Simulation summary

When the (112̄0) face of RbLi₂YCl₆ [R3̄] (slab thickness = 9.7 Å) is calculated with HISS, the computed band gap is 6.60 eV. When the (112̄0) face of BaHfAs₂ [R3̄m] (slab thickness = 4.0 Å) is calculated with DFT (r2SCAN), the computed band gap is 1.30 eV.